[DFT (PBEsol)] Y3MoO6 (R-3), (10-10) plane strained biaxially by +2% (remark: doubtful: a missing or small moment may come from starting with too little spin, or none): average volume per atom = 13 Å^3/atom
[DFT (PBEsol)] PtCo3Ni (R3m), uniaxial strain ε = +1.5% along [010]: average volume per atom = 12 Å^3/atom
[DFT-LDA] Cs4CrTe4 (I-42m): largest local magnetic moment (spin contribution) = 1.965 Bohr magnetons, MAE (positive for easy axis) = 0.006 meV atom⁻¹, MAE density (easy axis if positive) = 0.022 MJ/m³, μ_orb of the most magnetic element = 0.005 Bohr magnetons
[HSE06 hybrid DFT] Ti3Pd2PtIn3 (P-62m), +1.2% uniaxial strain along [0001]: net magnetic moment μ = 0.3 μB per atom